compound & symmetry & case & method & computed energy band gap [eV] \\
\hline
Ca₈PN₄ & #216 & (001) surface, film thickness 15.7 Å & HSE & 0.00 \\